Crystal, Symmetry, Method, Result
Y8SnBi3Te4, R-3m, r2SCAN+rVV10, D(EF) with spin-orbit interaction 0.36 per eV per atom
monoclinic C15H11AsOS2, "Cc, No. 9", r2SCAN+rVV10, electron effective mass for density of states calculations 2.2 m0; effective density of states in the conduction band at room temperature 8.2e+19 per cm³; gap to the next-higher conduction band 0.18 eV; hole effective mass mp* 17 m0; valence band DOS mass 15 m0; hole effective density of states (Nv) at room temperature 1.5e+21 per cm³